First-principles data

Crystal; Space group; Case; Method; Remark; Result
silicon carbodiimide nitride; Aea2; Pb(Si); DFT (r2SCAN); this charge state isn't settled; "nearest-neighbour Pb–N distance, charge state +1 2.07 Å; Pb dopant offset from the lattice site at q = +1 0.55 Å"
YAl3N4; Cm; Pb(Y), chemically ordered alloy; DFT (r2SCAN); this charge state isn't settled; "nearest-neighbour Pb–N distance, charge state +1 2.10 Å; Pb dopant offset from the lattice site at q = +1 0.05 Å; nearest-neighbour Pb–N distance, charge state -1 2.23 Å; Pb dopant offset from the lattice site at q = -1 0.19 Å"